Simulation summary

| crystal | symmetry | case | method | result |
|---|---|---|---|---|
| Cd5HgS3Se3 | Pm | - | PET-OMAD-S+D3(BJ) (machine-learned potential) | bulk modulus 60 GPa |
| TiAuCu2 | P4/mmm, No. 123 | - | PBEsol | lattice constant a 3.151 Å; lattice constant c 5.698 Å; density 10.91 g/cm³; mean distance to the nearest neighbour 2.634 Å; shortest distance between two atoms 2.622 Å |
| Fe2PtPd | Pmmm | (110) surface, 4.3 Å film | PBEsol | work function 4.99 eV |
| TiWS2Se2 | - | sheet | optB86b-vdW | work function 5.94 eV |